First-principles data

| Compound | Symmetry | System | Functional | Remark | Result |
|---|---|---|---|---|---|
| AcCuOTe | P4/nmm, tetragonal | - | r2SCAN+D4 | - | mean electronic relative permittivity 7.433; long-wavelength refractive index (mean over directions) 2.726 |
| ordered HgAs0.25P1.75 | P1, triclinic | - | r2SCAN | - | mean electronic relative permittivity 12.00; long-wavelength refractive index (mean over directions) 3.464 |
| B2Br2O3Sn | P31m, trigonal | - | r2SCAN | doubtful | mean electronic relative permittivity 6.194; long-wavelength refractive index (mean over directions) 2.489 |
| Ge3O8Pb | R-3, rhombohedral | - | PBEsol | doubtful | mean electronic relative permittivity 7.800; long-wavelength refractive index (mean over directions) 2.793 |
| BiLuO4 | C2/c, monoclinic | - | PBEsol | doubtful | mean electronic relative permittivity 7.368; long-wavelength refractive index (mean over directions) 2.714 |
| AuBiK2 | Cmcm, orthorhombic | - | PBEsol | doubtful | mean electronic relative permittivity 9.418; long-wavelength refractive index (mean over directions) 3.069 |
| AlBr6InRa | R3, rhombohedral | - | SOGGA | - | mean electronic relative permittivity 3.260; long-wavelength refractive index (mean over directions) 1.805; birefringence (extraordinary less ordinary index) 0.003 |
| CaFe2O4-type O4Sc2Sr | - | - | r2SCAN | - | mean electronic relative permittivity 4.186; long-wavelength refractive index (mean over directions) 2.046 |
| InGa3AlN5 | R3m | - | PBEsol | doubtful | mean electronic relative permittivity 6.404; long-wavelength refractive index (mean over directions) 2.531 |
| GaO12Sc6Y | R-3, rhombohedral | - | r2SCAN | - | mean electronic relative permittivity 4.175; long-wavelength refractive index (mean over directions) 2.043; birefringence (extraordinary less ordinary index) -0.009 |
| ordered Cs1.5Rb1.5Au2I | C2/m, monoclinic | - | PBEsol | - | mean electronic relative permittivity 3.530; long-wavelength refractive index (mean over directions) 1.879 |
| HgS2Sn | R3m, rhombohedral | - | PBEsol | doubtful | mean electronic relative permittivity 12.20; long-wavelength refractive index (mean over directions) 3.493 |
| ZnGeO3 | C2/c | - | r2SCAN+D3(BJ) | - | mean electronic relative permittivity 3.728; long-wavelength refractive index (mean over directions) 1.931 |
| IrNaTe2 | P63/mmc, hexagonal | - | r2SCAN | doubtful | mean electronic relative permittivity 12.56; long-wavelength refractive index (mean over directions) 3.545 |
| ZnMoO4 | P21/c | -1.5% biaxial strain in the (001) plane, other dimensions held | r2SCAN+D3(BJ) | - | mean electronic relative permittivity 2.349; long-wavelength refractive index (mean over directions) 1.533 |
| Na2CdSnSe4 | I-4 | on the lattice of Na2CdSnS4 | PBEsol | - | mean electronic relative permittivity 5.662; long-wavelength refractive index (mean over directions) 2.380; birefringence (extraordinary less ordinary index) 0.046 |